Interstitial N next to interstitial O in diamond cubic Si in Fd-3m (charge -1, Cs symmetry, local vibrational mode: the 2nd highest of 5) was studied in PBEsol at r2SCAN's lattice, where its harmonic vibrational frequency (64-site supercell, single k-point) equals 948 cm-1.
A B interstitial (B(i)) in low quartz (SiO2) (charge -1, C1 symmetry, local vibrational mode: the highest of 2, mainly a stretch of O-B) was studied in HSE06 at r2SCAN's lattice (remark: its lab check passed, but had no case like this), where its harmonic vibrational wavenumber equals 1497 cm-1.